At the hybrid DFT (HSE06) level, Re substituting for Al (4-fold site) in θ-Al2O3 (C2/m) (6.25% Re) shows a lattice constant a of 11.55 Å, a lattice constant b of 2.902 Å, a lattice constant c of 5.817 Å, a mean distance from the doped site to its 4 nearest neighbours of 2.015 Å and a change in volume per atom of 0.640 %.

At the DFT (r2SCAN) level, Pd replacing Ni (site 2 of 2) in Al₃Cu₂Ni₂ (#160) (doped with 25% palladium) shows a lattice constant a of 2.731 Å, a lattice constant c of 42.46 Å, a mean distance from the doped site to its 12 nearest neighbours of 2.676 Å and a change in volume per atom of 3.207 %.

According to DFT (r2SCAN), Al replacing Ga in GaCo₇ (#225) (on 1 of 4 sublattice sites) has a lattice constant a of 7.095 Å, a mean distance from the doped site to its 12 nearest neighbours of 2.507 Å and a change in volume per atom of -0.181 %.

At the DFT (r2SCAN) level, BaPdRhGe2 (I-4m2) shows a lattice constant a of 4.129 Å and a lattice constant c of 12.93 Å.

At the DFT (r2SCAN) level, Hg replacing Cd (site 4 of 7) in Cd₇S₆Se (#1) (on 1 of 14 sublattice sites) shows a lattice constant a of 4.185 Å, a lattice constant b of 9.351 Å, a lattice constant c of 10.25 Å, a mean distance from the doped site to its 4 nearest neighbours of 2.573 Å and a change in volume per atom of 0.193 %.

According to DFT-PBEsol, a (0001) film of BaSn3 (about 8 Å thick) has a lattice constant a of 7.186 Å, a mean distance to the nearest neighbour of 3.184 Å and a height between the outermost atoms of 5.225 Å.

According to DFT (r2SCAN), Ag₅Pd₂ (#12) has a lattice constant a of 9.020 Å, a lattice constant b of 4.056 Å and a lattice constant c of 6.380 Å.

According to hybrid DFT (HSE06), H substituting for O in reidite (ZrSiO4) (I41/a) (1 in 16) has a lattice constant a of 4.752 Å, a lattice constant c of 10.46 Å, a mean distance from the doped site to its nearest neighbour of 1.509 Å and a change in volume per atom of 0.682 %.